First-principles data

compound; system; method; remark; absolute IR intensity A per cell (E-field perpendicular to the surface) [km/mol]
α-cristobalite SiO2(101) with 4.9 single silanols per nm²; band of the Si-O stretch of OH bonded to Si and Zn (one mode per cell) at the reacting site before the step Zn-O-H* + Hf(NMe2)4 → Zn-O-Hf(NMe2)3* + HNMe2 (earlier: ZnMe2 binds at O-H and loses Me as CH4, then H2O replaces the grafted group's Me with OH, releasing CH4), 1.6 nm² cell; r²SCAN+rVV10; not checked against measurements; 39